DFT results

VPt(101) in P4/mmm, 11.0 Å film by DFT (r2SCAN) => ⟨d$_{NN}$⟩ 2.615 Å, distance between the top and bottom atomic planes of the slab 8.789 Å, min. internuclear distance 2.580 Å
SbP in P$\bar{1}$, two-dimensional crystal, 2 layers by r2SCAN+D3(BJ) => ⟨d$_{NN}$⟩ 2.390 Å, distance between the outermost atomic planes 8.145 Å, average layer-to-layer distance 5.423 Å
Fe$_2$Si(10$\bar{1}$0) in P$\bar{6}$2m, 5.6 Å film by DFT (r2SCAN) => ⟨d$_{NN}$⟩ 2.360 Å, distance between the top and bottom atomic planes of the slab 3.971 Å, min. internuclear distance 2.278 Å
PtAgCu$_5$Al(11$\bar{2}$0) in R3m, 6.2 Å film by DFT (r2SCAN) => ⟨d$_{NN}$⟩ 2.503 Å, distance between the top and bottom atomic planes of the slab 4.468 Å, min. internuclear distance 2.428 Å
Au$_5$Ag(10$\bar{1}$0) in P$\bar{6}$2m, 17.2 Å film by DFT (r2SCAN) => ⟨d$_{NN}$⟩ 2.818 Å, distance between the top and bottom atomic planes of the slab 15.70 Å, min. internuclear distance 2.732 Å
TiNbAu in P4/nmm, (100) surface, 8.3 Å film by DFT (r2SCAN) => ⟨d$_{NN}$⟩ 2.700 Å, distance between the top and bottom atomic planes of the slab 6.695 Å, min. internuclear distance 2.666 Å
SrAuAs(11$\bar{2}$0) in P$\bar{6}$m2, 6.6 Å film by DFT (r2SCAN) => ⟨d$_{NN}$⟩ 2.727 Å, distance between the top and bottom atomic planes of the slab 4.790 Å, min. internuclear distance 2.506 Å
La$_8$AgCu$_2$(110) in C2/m, 9.9 Å film by DFT (r2SCAN) => ⟨d$_{NN}$⟩ 2.934 Å, distance between the top and bottom atomic planes of the slab 9.388 Å, min. internuclear distance 2.806 Å
GdCuGa3 in I4mm, (100) surface, 8.2 Å film by DFT-PBEsol => ⟨d$_{NN}$⟩ 2.543 Å, distance between the top and bottom atomic planes of the slab 6.450 Å, min. internuclear distance 2.331 Å
AgCd2GaO4 in I-42m, (100) surface, 5.1 Å film by DFT (r2SCAN) => ⟨d$_{NN}$⟩ 1.967 Å, distance between the top and bottom atomic planes of the slab 4.097 Å, min. internuclear distance 1.816 Å
Fe3AlGe in R-3m, (10-11) surface, 12.6 Å film by DFT-PBEsol => ⟨d$_{NN}$⟩ 2.410 Å, distance between the top and bottom atomic planes of the slab 11.65 Å, min. internuclear distance 2.348 Å
BeZn$_4$S$_5$(100) in I$\bar{4}$m2, 3.7 Å film by DFT-PBEsol => ⟨d$_{NN}$⟩ 2.170 Å, distance between the top and bottom atomic planes of the slab 2.259 Å, min. internuclear distance 1.994 Å
Na2ZnSiSe4 in I-4, (100) surface, 10.0 Å film by DFT-PBEsol => ⟨d$_{NN}$⟩ 2.434 Å, distance between the top and bottom atomic planes of the slab 9.472 Å, min. internuclear distance 2.210 Å
Heusler ThAu$_2$In(110), 7.5 Å film by DFT (r2SCAN) => ⟨d$_{NN}$⟩ 3.042 Å, distance between the top and bottom atomic planes of the slab 5.133 Å, min. internuclear distance 2.985 Å
Ir$_4$Co, (0001) thin film, about 11 Å thick ({111} on the underlying cubic axes), with Ru for the outermost Ir by DFT-PBEsol => ⟨d$_{NN}$⟩ 2.603 Å, distance between the outermost atomic planes 8.386 Å, d$_{NN}$ between a substituted site and the rest of the film 2.626 Å
CoNiCu$_6$(11$\bar{2}$0) in P3m1, 5.0 Å film by DFT (r2SCAN) => ⟨d$_{NN}$⟩ 2.403 Å, distance between the top and bottom atomic planes of the slab 3.631 Å, min. internuclear distance 2.330 Å